When a surface Ru atom (bonded to H, 6 Al and 4 Ru; level with the adsorbate-free surface's top heavy atom; one of 2 alike) beside reacted SiH3Cl (split into SiH (on Ru), 2 × H (on Ru) and Cl (on Al and Ru)) on clean RuAl(110) surface (coverage 1.00 per nm²) is calculated with r²SCAN ΔSCF on r²SCAN+rVV10 geometries (remark: its lab check passed, but had no case like this; other products may be lower), the ΔE_B(Ru 3d5/2) relative to the substrate line is -0.06 eV, the initial-state component of the Ru 3d5/2 binding energy shift with respect to the substrate line is 0.06 eV and the core-hole screening contribution to the Ru 3d5/2 BE shift relative to the substrate signal is -0.12 eV.